DFT results

formula; symmetry; case; method; remark; result; experiment
BaSrTiO4; I4mm; (100) surface, 5.9 Å film; GGA-PBEsol; -; ionization energy 3.64 eV; -
rock salt cesium chloride; -; (001) surface, 6.9-Å-thick slab; PBE+D3; -; ionization energy 5.39 eV; CsCl (Pm-3m): ionisation energy = 7.71 eV (photoelectric threshold)
hexagonal NiTiSi; P-62m; -; MACE-MPA-0 (machine-learned potential); doubtful: it relaxed to a cell whose proportions differ from the given one's by over 8%; formation energy -0.69 eV/atom; -
Fe₂Cr; -; (10-10) thin film, ~10 Å thick ({211} of the parent cubic lattice), outermost Fe replaced by Ru; WC; doubtful; net magnetic moment 0.65 μB/atom; -
trigonal ordered HfS₁.₅Se₀.₅; P3m1; neutral sulfur self-interstitial, pure-element reservoirs, 24-atom supercell; r2SCAN+D3(BJ); -; formation energy 1.33 eV; -
tetragonal IrAg; P4/mmm; -; GGA-PBE; -; volume 16.1 Å³/atom; -
Mo2N; R-3m; (10-11) surface, 7.4 Å film; MACE-MPA-0 (machine-learned potential); -; surface energy 1.76 J/m2; -
Al4PAs3; Amm2; -; LDA; -; volume 21.7 Å³/atom; -
Ni (nickel); -; (001) surface, 8.7-Å-thick slab; revPBE; -; "density of states within about 0.2 eV of the Fermi level 1.655 states/eV per atom; spin polarisation near the Fermi level -80.71 %; largest spin moment on one atom 0.776 μB"; -
trigonal Ta₂ZrC₃; P-3m1; scandium on the zirconium site, 1-in-4 replacement; optB86b-vdW; -; density of states within about 0.4 eV of the Fermi level 0.280 states/eV per atom; -
monoclinic GdTaO₄ (gadolinium tantalate); P2/c; -; GGA-PBEsol; -; largest spin moment on one atom 6.784 μB; -
monoclinic Sn₂VS₃Se₃; Cm; 2D slab, 1-layer-thick film; PBE+D3(BJ); -; work function 5.47 eV; -
tetragonal In₃P₂As; I-4m2; neutral arsenic-site vacancy, 30-site supercell; GGA-PBE; -; "mean outward shift of the defect site's first shell of neighbours -0.329 Å; largest shift of a host atom 0.403 Å"; -
Mg2Zn3O5; C2/m; (100) surface, 3.4 Å film; MACE-MPA-0+D3(BJ) (machine-learned potential); -; surface energy 1.25 J/m2; -
AlPS4; I-4; (100) surface, 11.1 Å film; LDA; doubtful: it includes the strain energy of another functional's geometry; surface energy 0.47 J/m2; -
rhombohedral ordered Sc₀.₅In₀.₅N; R-3m; (11-20) surface, 4.9-Å-thick slab; LDA; -; work function 4.07 eV; -